Simulation summary

compound & space group & case & method & remark & surface formation energy [J/m²] \\
\hline
Sb$_{14}$Te$_{13}$Se$_8$ & R-3 & (0001) face & r²SCAN+rVV10 & - & 0.16 \\
α-PdBi2 & C2/m & (100) surface & DFT (r2SCAN) & - & 0.31 \\
La$_8$Ir$_{24}$Ga$_{15}$As & Cmm2 & (111) face & DFT (r2SCAN) & - & 1.68 \\
LaCoSb2 & P4/nmm & (112) surface & DFT (r2SCAN) & - & 0.90 \\
Tl$_3$GeTe$_3$ & P-1 & (01-1) face & r²SCAN+rVV10 & - & 0.26 \\
GdCu4Au & F-43m & (211) surface & DFT (r2SCAN) & - & 1.54 \\
Cd4ZnTe5 & I-4 & (310) surface & DFT (r2SCAN) & - & 0.37 \\
MgCdSn$_2$P$_4$ & I-4 & (211) face & r²SCAN+rVV10 & - & 0.90 \\
ThFe$_2$Si$_2$ & I4/mmm & (103) face, spin-unpolarized & DFT (r2SCAN) & - & 1.90 \\
Ta11Al4 & P2/m & (11-1) surface & DFT (r2SCAN) & - & 2.62 \\
Al$_5$Se$_8$ & F-43m & (210) face & DFT (r2SCAN) & perhaps lowered by a distortion & 0.19 \\
BaSc$_2$O$_2$ & I4/mmm & (103) face & r²SCAN+rVV10 & - & 0.78 \\
Nb$_2$Ni$_3$Ga & P6$_3$/mmc & (11-20) face & DFT (r2SCAN) & - & 2.35 \\
Na3Ca2SbS6 & C2/m & (10-1) surface & DFT (r2SCAN) & - & 0.38 \\
Au2TeS & Cm & (100) surface & r²SCAN+rVV10 & - & 0.30 \\
Zr$_3$BeP$_2$ & Pnma & (001) face & r²SCAN+rVV10 & - & 2.06 \\
GaSb$_{15}$Br$_{48}$ & Cm & (10-1) face & r²SCAN+rVV10 & - & 0.16 \\
Zr8ON2 & C2/m & (001) surface & r²SCAN+rVV10 & - & 1.96 \\
SrCa$_7$Zn$_8$O$_{16}$ & Cm & (100) face & DFT (r2SCAN) & - & 1.05 \\
Sb$_3$Se$_4$ & R-3m & (0001) face & r²SCAN+D4 & - & 0.13 \\
ZnGaPbSb$_3$ & Imm2 & (116) face & r²SCAN+rVV10 & - & 0.59 \\
Th2S3-type titanium sesquioxide & - & (101) face & DFT (r2SCAN) & - & 1.53 \\
Co4Ir & I4/m & (101) surface & DFT (r2SCAN) & - & 2.45 \\
dichromium boride & Fddd & (101) face & DFT (r2SCAN) & - & 3.19 \\
Mo2Ga2C & P63/mmc & (0001) surface & DFT (r2SCAN) & - & 1.85 \\
MgGa$_5$ & P6/mmm & (11-22) face & r²SCAN+rVV10 & perhaps lowered by a distortion & 0.27 \\
Zr2Ga3 & Fdd2 & (331) surface & r²SCAN+rVV10 & - & 1.95 \\
Ti3CSb & Cmcm & (010) surface & DFT (r2SCAN) & - & 1.40 \\
O-phase Ti$_2$NbAl & - & (041) face & DFT (r2SCAN) & - & 2.21 \\
Hf$_2$Pd$_2$Au & Cmcm & (001) face & DFT (LDA) & perhaps lowered by a distortion & 1.81 \\
Ta$_2$W$_5$ & R-3m & (11-20) face & DFT (LDA) & - & 3.50 \\
Ca$_2$Pd$_3$ & Cmce & (131) face & DFT (r2SCAN) & - & 0.99 \\